Task: estimate the LAK on r2SCAN geometries result for Si:Mn (Fd-3m, 3.12 at.% substitutional, N_Mn = 1.5×10²¹ cm⁻³) (non-SOC calculation, ordered array of neutral impurities, host at its undoped r2SCAN lattice constants) (remark: not checked against measurements; its carriers are neither clearly free nor bound; the valence band edge is ill-defined).
Answer: ε̄_d(min) − EV of the Mn d level in the conduction band, minority spin 1.97 eV, lowest energy of the minority-spin Mn d-like level lying in the conduction band, measured from the valence-band maximum 1.09 eV, top of the minority-spin Mn d level in the conduction band above the valence band edge 3.41 eV, occupancy of the minority-spin Mn d resonance in the conduction band 0.0 % and Mn character of the minority-spin Mn d resonance in the conduction band 58 %